DFT results

La$_2$PdZnAs$_2$O$_2$ (P-4m2), tin-for-arsenic substitution, substitution level 1/8 | M06-SX | N(E) within ~0.4 eV of E$_F$ 0.157 states/eV per atom
TiPd$_2$Zn (I4/mmm), niobium-for-titanium substitution, substitution level 1/8 | r²SCAN+rVV10 (remark: doubtful: the average over energy may be far from the value at the Fermi level itself, and can even change the other way) | N(E) within ~0.4 eV of E$_F$ 0.687 states/eV per atom
φ-Mn$_3$Al$_{10}$ | vdW-DF2 | N(E) within ~0.4 eV of E$_F$ 0.533 states/eV per atom | spin polarization near the Fermi level 6.62 % | largest on-site spin moment 0.703 μ_B
SrHfZr$_2$N$_4$ (R3m), lead-for-zirconium substitution (site 2 of 2), substitution level 1/8 | r²SCAN+SOC (remark: doubtful) | N(E) within ~0.4 eV of E$_F$ 0.227 states/eV per atom
WP$_2$ (C2/m) | GGA-PBEsol | N(E) within ~0.4 eV of E$_F$ 0.303 states/eV per atom
Mo$_5$Si$_3$ (C2/c), iron-for-silicon substitution (next to 8 Mo and 2 Si), substitution level 1/12 | r²SCAN+rVV10 | N(E) within ~0.4 eV of E$_F$ 0.633 states/eV per atom
Mn$_3$CuAl$_4$ (P4/mmm), zinc-for-manganese substitution (site 2 of 2), substitution level 1/12 | GGA-PBEsol | N(E) within ~0.4 eV of E$_F$ 0.513 states/eV per atom | spin polarization near the Fermi level -29.98 % | cell spin magnetic moment 23.58 μ_B | largest on-site spin moment 2.268 μ_B
SrAuCuGe$_2$ (I-4m2), aluminum-for-germanium substitution, substitution level 1/10 | r²SCAN+SOC | N(E) within ~0.4 eV of E$_F$ 0.328 states/eV per atom
Au$_3$In$_4$Sn$_2$ (I-4m2) | rev-vdW-DF2 (remark: doubtful) | N(E) within ~0.4 eV of E$_F$ 0.376 states/eV per atom
La2CoIr3 (R-3m) | GGA-PBEsol | N(E) within ~0.4 eV of E$_F$ 0.972 states/eV per atom | polycrystalline shear modulus in the Voigt-Reuss-Hill approximation 60.28 GPa | isotropic Young's modulus in the Voigt–Reuss–Hill (VRH) scheme 162.6 GPa | highest zone-center phonon frequency of the computed cell 212.4 1/cm | E$_{mix}$ (ref. LaIr$_2$ and LaCo$_2$, both Fd-3m) -26.36 meV per atom | ν$_H$ 0.348
CaMnIn$_5$ (P4/mmm), neutral vacant calcium site, supercell of 28 atoms | GGA-PBEsol | N(E) within ~0.4 eV of E$_F$ 0.526 states/eV per atom | cell spin magnetic moment 0.000 μ_B | largest on-site spin moment 3.362 μ_B
Ca$_3$Sn (P6$_3$/m), neutral vacant tin site, supercell of 24 atoms | r²SCAN+D3(BJ)-ATM+SOC | N(E) within ~0.4 eV of E$_F$ 0.623 states/eV per atom
La$_2$ZnO$_2$ (I4/mmm) | HSE | N(E) within ~0.4 eV of E$_F$ 0.373 states/eV per atom
ZrPt$_{12}$In$_3$ (P4/mmm), gallium-for-indium substitution (site 2 of 2), substitution level 1/6 | GGA-PBEsol | N(E) within ~0.4 eV of E$_F$ 0.567 states/eV per atom
NbW$_3$Si$_8$ (P4/mmm), zinc-for-silicon substitution (site 4 of 4), substitution level 1/32 | HSE | N(E) within ~0.4 eV of E$_F$ 0.170 states/eV per atom
In$_3$Te (R-3m), neutral carbon interstitial, supercell of 28 atoms | LDA | N(E) within ~0.4 eV of E$_F$ 0.385 states/eV per atom
AuCu$_4$ (C2/m) | r²SCAN | N(E) within ~0.4 eV of E$_F$ 0.275 states/eV per atom
Fe$_5$BrO$_8$ (Pmm2), two widely spaced dopants | HSE (remark: doubtful: the run may have ended in a false, metastable or unconverged electronic or spin state) | N(E) within ~0.4 eV of E$_F$ 0.026 states/eV per atom | spin polarization near the Fermi level -58.64 % | cell spin magnetic moment 34 μ_B
Ti$_4$CrN$_4$ (I4/m) | r²SCAN | N(E) within ~0.4 eV of E$_F$ 0.423 states/eV per atom | spin polarization near the Fermi level -13.27 % | largest on-site spin moment 2.026 μ_B
NbW$_3$Se$_6$Te$_2$ (Pm), molybdenum-for-tungsten substitution (site 1 of 3), substitution level 1/6 | HSE | N(E) within ~0.4 eV of E$_F$ 0.196 states/eV per atom
NbNiSi (Pnma) | vdW-DF-cx | N(E) within ~0.4 eV of E$_F$ 0.620 states/eV per atom
LiBa5Nb4O15 (R-3m), neutral O vacancy (site 3 of 3), 25-atom cell | GGA-PBEsol | N(E) within ~0.4 eV of E$_F$ 0.246 states/eV per atom
VCr$_2$CoRh$_4$ (I4/mmm) | GGA-PBEsol (remark: doubtful) | N(E) within ~0.4 eV of E$_F$ 1.146 states/eV per atom | spin polarization near the Fermi level 18.22 % | largest on-site spin moment 1.418 μ_B | E$_{mix}$ (ref. VCr$_2$Rh$_5$ and VCr$_2$Co$_5$, both I4/mmm) 16.38 meV per atom
SnMoTe$_4$ (P-6m2), neutral native tin interstitial, supercell of 24 atoms | HSE | N(E) within ~0.4 eV of E$_F$ 0.272 states/eV per atom